{"formula": "monoclinic CsAg3Hg2SnAs4Te2Se10", "sg": "C2", "xc": "r2SCAN+rVV10", "shear modulus [GPa]": 9, "Young's modulus [GPa]": 24}
{"formula": "HgCdZn", "sg": "C2/c", "xc": "r2SCAN+rVV10", "shear modulus [GPa]": 15, "Young's modulus [GPa]": 41}
{"formula": "triclinic Cu4Si2SeS5", "sg": "P1", "xc": "DFT-r2SCAN", "shear modulus [GPa]": 38, "Young's modulus [GPa]": 99}
{"formula": "rhombohedral Ag3Cu3Ta2Te8", "sg": "R3m", "xc": "DFT-r2SCAN", "shear modulus [GPa]": 15, "Young's modulus [GPa]": 38}
{"formula": "trigonal Zn4Zr3TiN8", "sg": "P3m1", "xc": "DFT-PBEsol", "shear modulus [GPa]": 79, "Young's modulus [GPa]": 209}
{"formula": "orthorhombic BaSrCuO3", "sg": "Imm2", "xc": "r2SCAN+U", "shear modulus [GPa]": 49, "Young's modulus [GPa]": 126}
{"formula": "cubic In4Bi3Sb", "sg": "Fm-3m", "xc": "r2SCAN+rVV10", "shear modulus [GPa]": 10, "Young's modulus [GPa]": 25}
{"formula": "tetragonal NiSi3P4", "sg": "I-42m", "xc": "DFT-r2SCAN", "shear modulus [GPa]": 71, "Young's modulus [GPa]": 176}